{"formula": "orthorhombic Mo3TaW2", "sg": "Cmm2, No. 35", "xc": "PBEsol", "lowest optical phonon at the zone centre (negative if imaginary) [cm⁻¹]": 62.17, "electron-phonon coupling constant λ": 0.286, "electrons' mean free path at 300 K [nm]": 16.33}
{"formula": "orthorhombic AgAu2SrGe", "sg": "Imm2, No. 44", "xc": "PBEsol", "lowest optical phonon at the zone centre (negative if imaginary) [cm⁻¹]": 34.54}